low-density a-InGaZnO$_4$ model with ρ = 5.53 g·cm⁻³, O atom (bonded to 1 Ga and 2 Zn; 3.20 Å from the defect) at an O vacancy holding two H (charge +2; as one H on metal and a hydroxyl; the missing O was bonded to 1 Ga and 2 Zn; nearest metals Ga at 2.1 Å, Zn at 2.2 Å, Zn at 2.5 Å, Zn at 3.3 Å and Ga at 3.9 Å) by HSE06 on r2SCAN geometries (remark: such values missed their lab check; a learned potential made the glass) => quadrupole coupling C_Q of ¹⁷O 5.44 MHz
SiOCH, modeled as methylated amorphous SiO$_2$ with 2.8 Si-CH$_3$ and 1.4 OH per nm², reaction O-H* + Mo(C6H6)2 → O-Mo(C6H6)(C6H6·H)*, cell footprint 1.45 nm², gas pressure set to 10 Pa by transition-state theory on rev-vdW-DF2//r2SCAN+rVV10 (remark: this method missed its lab check on sticking probabilities; a lower path may exist; a structure isn't fully relaxed; one patch of a glass that a learned potential made; the product can fall back, so it assumes a further step that takes 1 s; the slab may have a lower form) => log10 of the net rate per site in s⁻¹, ignoring competing reactions (150 °C) -10.5, log10 of the net rate per site in s⁻¹, ignoring competing reactions (250 °C) -11.0, log10 of the net rate per site in s⁻¹, ignoring competing reactions (350 °C) -11.5, log10 of the net rate per site in s⁻¹, ignoring competing reactions (450 °C) -11.8